Simulation summary

- slab of Si(100)-(2×1) with each dimer atom capped by one H and HCl subsequently added at an areal density of 2.5 nm⁻², recoil ejection of SiHCl from the surface, T = 0 K, supercell area 1.18 nm², one trajectory following a 7.115 eV outward normal recoil of the whole SiHCl species, with its Si atom 3.12 Å deeper than the topmost atom and 2 Si–Si bonds to the surface: r2SCAN molecular dynamics kinetic energy of SiHCl along the surface normal at t = 191.17 fs 0.36 eV